- Hf3TaC4 (space group Pm-3m): TPSS (remark: doubtful: it includes the strain energy of another functional's geometry) formation energy -1.04 eV per atom